Calculations on the CoSi2(111) surface reaction SiH2I2* → SiHI2* + H* (Si-terminated slab, 16.1 at./nm² of preadsorbed Si) (simulation cell of 1.12 nm² in the surface plane) with harmonic transition-state theory on optB88-vdW//rev-vdW-DF2 (remark: the same calculation in rev-vdW-DF2 missed its lab check on clean surfaces' barriers) yield a log10 of the forward rate constant in s⁻¹ (200 °C) of 7.5, a log10 of the forward rate constant in s⁻¹ (300 °C) of 8.4, a log10 of the forward rate constant in s⁻¹ (400 °C) of 9.0, a log10 of the backward rate constant in s⁻¹ (300 °C, per site at unit coverages) of 1.2 and a log10 of the reaction probability per collision from the gas (300 °C) of -3.3.